Q: What does r²SCAN give for Y$_{7}$Ru$_{2}$Se$_{2}$ (space group Imm2)?
A: The volume dependence of the magnetic moment, ∂ln m/∂ln V is 1.71 and the bulk modulus B is 69.2 GPa.

Task: estimate the r2SCAN+U shifted to the HSE06 gap result for Co$_{2}$IrO$_{6}$ (space group P4$_{2}$/mnm).
Answer: refractive index extrapolated to infinite wavelength 3.83, high-frequency dielectric constant 14.7, refractive index at 589 nm 4.69, birefringence Δn at long wavelengths 0.203, Δn at 589 nm 0.363 and absorption threshold for vertical transitions at α = 1 μm⁻¹ 1.27 eV